Within r2SCAN, a C–O defect pair (C(i)–O(i)) in 4H-SiC (spin state with total moment 0 μB for defect charge 0 and 1 μB for defect charge -1, metastable form of the defect at charge 0) (remark: such values missed their lab check) is found to have an emission bandwidth at 0 K for electron capture by a center of charge 0 of 0.45 eV and an emission linewidth at 0 K for hole capture by the -1 charge state of 0.44 eV.